Calculated properties

When a neutral N-on-Al antisite defect in AlBN2 in P3m1, #156 (36-atom simulation cell, with respect to the elemental phases) is calculated with SevenNet-l3i5 (machine-learned potential), the formation energy is 6.98 eV.
When the (100) facet of CaAg3In in I4mm, #107 (4.1 Å thick film) is calculated with HISS+SOC, the work function is 3.51 eV.
When La substituting for Ba in BaSr in P63/mmc (1 in 18) is calculated with r²SCAN+D3(BJ)-ATM, the density of states within about 0.4 eV of the Fermi level is 1.494 states/eV per atom.
When the (11-20) facet of PtPd2Au in C2/m, #12 (5.6 Å thick film) is calculated with PET-OMat-S (machine-learned potential), the surface energy is 1.50 J/m2.